We ran r²SCAN+rVV10 on tetragonal Na7Au3O2 in I4/mmm and found that its density is 5.46 g/cm³, its energy above competing phases is 91 meV/atom and its cohesive energy is 2.84 eV/atom.
We ran r2SCAN on rhombohedral Li2ZnIn2 in R-3m and found that its width of the hyperbolic range of photon energy is 0.00 eV, its chroma C* is 2, its lightness L* is 87, its redness a* is 0.00, its yellowness b* is -2 and its least plasma energy over polarisations is 6.15 eV.
We ran r²SCAN+rVV10 on monoclinic KTa2S4 in P2/m and found that its magnetic moment is 0.00 μB/atom.
When monoclinic TeSO5 in Cc is calculated with r²SCAN+rVV10, the formation energy is -1.22 eV/atom.
We ran r²SCAN, of the electrons alone, at long wavelengths on triclinic WMo2Te2O15 in P1 and found that its refractive index is 2.477 and its birefringence is 0.107.
We ran PBEsol, Reuss's bound at 300 K on Ac4Pb3 in I-43d and found that its Reuss bulk modulus at 300 K by PBEsol is 40.5 GPa.
We ran r²SCAN+rVV10 on orthorhombic NH4In2I3 in Cmm2 and found that its magnetic moment is 0.00 μB/atom.
When tetragonal CaY4As4 in I4/mmm is calculated with r2SCAN, the volume is 27.2 Å³/atom.
We ran r2SCAN on monoclinic Cs3Ag2Ge2Cl9 in Cm and found that its density-of-states mass of the electrons is 0.52 mₑ, its electron mass in the lightest direction is 0.39 mₑ, its electron mass in the heaviest direction is 1.24 mₑ, its electrons' distance to the next band at their edge is 0.91 eV, its density-of-states mass of the holes is 0.69 mₑ and its hole mass in the lightest direction is 0.25 mₑ.
When tetragonal KNaAu2H6 in P4/nmm is calculated with r2SCAN, the formation energy is -0.19 eV/atom.
We ran r2SCAN on monoclinic K4P2S6 in C2/m and found that its volume is 31.3 Å³/atom.
When KScTe2 in R-3m is calculated with PBEsol, of the electrons alone, the refractive index is 2.922 and the birefringence is 0.761.
When rhombohedral NiBi2Se in R-3m is calculated with r2SCAN, the magnetic moment is 0.00 μB/atom.
We ran r²SCAN+rVV10 on orthorhombic Cs2BaO2 in Pbcn and found that its density is 5.26 g/cm³, its energy above competing phases is 48 meV/atom and its cohesive energy is 3.70 eV/atom.
We ran r2SCAN on cubic Ra3Ba in Pm-3m and found that its volume is 72.4 Å³/atom.
When NaTaTe2 in P63/mmc is calculated with derived from G0W0 from r²SCAN, the calculated band gap by G0W0 is 0.79 eV.
We ran HSE06 on monoclinic ZnAsP in P21 (remark: without LO-TO splitting) and found that its highest zone-center phonon is 400 cm-1.
We ran PET-MAD, by heating in classical dynamics on tetragonal BiSn2Te2 in I4/mmm (temperature: 800) and found that its temperature of its mean structure's first change of symmetry in dynamics under a universal potential is 75 K.
When orthorhombic K2PdTe2 in Immm is calculated with r²SCAN, of the electrons alone, at long wavelengths, the birefringence is 1.415 and the refractive index is 2.607.
We ran PBEsol on SrAl2 in Imma and found that its logarithmic mean energy of the phonons that couple is 18.7 meV and its product of λ and the phonons' mean square energy is 98 meV².
When AgSbP2S6 in R-3 is calculated with r2SCAN, the formation energy is -0.29 eV/atom.
When orthorhombic ordered Rb0.5Li0.5Cl in Cmcm (gap: G0W0) is calculated with the Bethe-Salpeter equation (on r²SCAN's bands, from G0W0's gap), the calculated photon energy of the first bright exciton (counted from G0W0's gap) is 7.46 eV.
We ran r²SCAN+rVV10 with independent particles and HSE06's gap on CsAuS in Cmcm and found that its electronic permittivity by independent particles is 4.58, its Abbe number is 13.9, its limiting solar efficiency of a film 500 nm thick is 3.7 % and its absorption coefficient at 589 nm is 0.00 per μm.
We ran HSE06 on tetragonal Zn2SnTe4 in I-4 and found that its calculated band gap is 1.19 eV.